Calculated properties

Calculations on Sc₃CrGa₃Ge₂ (space group P-62m) with r2SCAN meta-GGA yield a density of electronic states at ε_F of 0.29 per eV per atom.
Calculations on Y₂PdAu₃Ga₄ (space group P-4m2) with r2SCAN meta-GGA yield a density of electronic states at ε_F of 0.46 per eV per atom.
With r2SCAN meta-GGA, we obtain for Pd₄Zn₃ (space group R-3) a density of electronic states at ε_F of 0.39 per eV per atom.
Calculations on Zr₂Ni₂In (space group P4₂/mnm) with r2SCAN meta-GGA yield a density of electronic states at ε_F of 0.57 per eV per atom.
With r2SCAN meta-GGA, we obtain for Ag₁₄GaSn (space group Amm2) a density of electronic states at ε_F of 0.26 per eV per atom.
Calculations on PrAsS (space group Pnma) with r2SCAN meta-GGA yield a density of electronic states at ε_F of 0.004 per eV per atom.
With r2SCAN meta-GGA, we obtain for YPt₂Ge₂ (space group C2/m) a density of electronic states at ε_F of 0.35 per eV per atom.
Calculations on Ti₂Ni₉Pt (space group P4/mmm) with r2SCAN meta-GGA yield a density of electronic states at ε_F of 0.84 per eV per atom.
Calculations on Y₂Zn₄GaAl₃ (space group P-4m2) with r2SCAN meta-GGA yield a density of electronic states at ε_F of 0.23 per eV per atom.
With r2SCAN meta-GGA, we obtain for CrNi₁₄Cu (space group P4/mmm) a density of electronic states at ε_F of 1.12 per eV per atom.
With r2SCAN meta-GGA, we obtain for TaMn₂Ni₉ (space group P4/mmm) a density of electronic states at ε_F of 0.50 per eV per atom.
Calculations on Ba2LuCmO6 (space group Fm-3m) with r2SCAN meta-GGA yield a density of electronic states at ε_F of 0.31 per eV per atom.
With r2SCAN+rVV10, we obtain for Nb₂VSe₂S₄ (space group P3m1) a density of electronic states at ε_F of 0.32 per eV per atom.
With r2SCAN meta-GGA, we obtain for MoFe₂Pt (space group I-4m2) a density of electronic states at ε_F of 0.66 per eV per atom.
With r2SCAN meta-GGA, we obtain for ZrPt2Zn2 (space group I4/mmm) a density of electronic states at ε_F of 0.41 per eV per atom.
Calculations on TiTaMn₂Ir₂Al₂ (space group P-4m2) with r2SCAN meta-GGA yield a density of electronic states at ε_F of 0.054 per eV per atom.
Calculations on Sr₂PtCu₃Ga₄ (space group P-4m2) with r2SCAN meta-GGA yield a density of electronic states at ε_F of 0.45 per eV per atom.
Calculations on Li₇Ba₂ (space group R-3m) with r2SCAN meta-GGA yield a density of electronic states at ε_F of 0.65 per eV per atom.
Calculations on Ti₃TaS₈ (space group R-3m) with r2SCAN+rVV10 yield a density of electronic states at ε_F of 0.37 per eV per atom.
Calculations on Ni3Sn-type Ti₃In with r2SCAN meta-GGA yield a density of electronic states at ε_F of 0.68 per eV per atom.
With r2SCAN+rVV10, we obtain for Ca₂LaInTe₄ (space group P2/m) a density of electronic states at ε_F of 0.035 per eV per atom.
With r2SCAN meta-GGA, we obtain for IrPt₂Al₃ (space group P4/mmm) a density of electronic states at ε_F of 0.30 per eV per atom.
Calculations on Co4Ni3 (space group P63/m) with r2SCAN meta-GGA yield a density of electronic states at ε_F of 0.73 per eV per atom.
With r2SCAN meta-GGA, we obtain for Cu₄Ti₇S₁₆ (space group R3m) a density of electronic states at ε_F of 0.11 per eV per atom.